Computed values

r2SCAN predicts that the Ca-Mg-Cu compound Ca₂MgCu₃ (space group P6₃/mmc, hexagonal) has a states at the Fermi level of 0.61 per eV per atom.
r2SCAN predicts that RbAcPd₆O₈ (rubidium actinium palladium oxide) (space group Pm-3, cubic) has a states at the Fermi level of 0.16 per eV per atom.
r2SCAN predicts that the Nb-V-Ir compound NbVIr₆ (space group P-6m2, hexagonal) has a states at the Fermi level of 0.36 per eV per atom.
r2SCAN predicts that Ca₂Fe₁₂P₇ (calcium iron phosphide) (space group Pm, monoclinic) has a states at the Fermi level of 0.37 per eV per atom.
r2SCAN gives the Pt-In-Ga compound Pt₃In₂Ga₂ (space group C2/m, monoclinic) a states at the Fermi level of 0.30 per eV per atom.
r2SCAN gives Y3Zn2Ga4 (space group C2/m) a states at the Fermi level of 0.46 per eV per atom.
r2SCAN predicts that Pd (space group I4/mmm, tetragonal) has a states at the Fermi level of 1.43 per eV per atom.
r2SCAN gives Rh₃Sb (rhodium antimonide) (space group P6₃/mmc, hexagonal) a states at the Fermi level of 0.71 per eV per atom.
r2SCAN gives the Rh-Cu-Au compound RhCu₆Au₂ (space group P6/mmm, hexagonal) a states at the Fermi level of 0.39 per eV per atom.
r2SCAN predicts that Sr2MgPd4Ga3 (space group P-4m2) has a states at the Fermi level of 0.49 per eV per atom.
r2SCAN predicts that the Y-Ir-Al compound Y₂Ir₃Al (space group R-3m, rhombohedral) has a states at the Fermi level of 0.47 per eV per atom.
r2SCAN gives the La-Ni-Pd-Cu compound La₂NiPdCu (space group P2₁/m, monoclinic) a states at the Fermi level of 0.68 per eV per atom.
r2SCAN predicts that NbH (niobium hydride) (space group Cccm, orthorhombic) has a states at the Fermi level of 0.25 per eV per atom.
r2SCAN predicts that Mg4AuGe (space group P4/mmm) has a states at the Fermi level of 0.32 per eV per atom.
r2SCAN gives Ti3Pd12Ag (space group P4/mmm) a states at the Fermi level of 0.42 per eV per atom.
r2SCAN gives Sc2Rh5BeB2 (space group P4/mbm) a states at the Fermi level of 0.39 per eV per atom.